Computed values

MoSSe/MoSSe bilayer whose lower layer has its S side up and upper layer its S side down (Se-Mo-S then S-Mo-Se from the bottom), stacked midway between AbA BcB and AbA CaC, under a vertical pressure of 8 GPa, sites lettered from the bottom, anions in capitals by HSE06-D3(BJ) on r2SCAN+rVV10 geometries (remark: not checked against measurements; sensitive to the layer spacing, which this method didn't relax) -> enthalpy relative to AbA BcB stacking 71.92 meV per unit cell